C5W6 in C2/m; PBE; average W-site bond length (5 nearest neighbors): 2.195 Å
PtPd2NiSi2 in P-4m2; PET-OMat-S (machine-learned potential); V/N: 15.0 Å3/atom
Al2AsGaSb2 in Imm2, under an applied pressure of 6 GPa; PBEsol (remark: without LO-TO splitting); highest-frequency Γ mode without LO–TO splitting: 389 cm⁻¹
L12-ordered Fe3Pt; SevenNet-0 (machine-learned potential); bulk modulus B: 157 GPa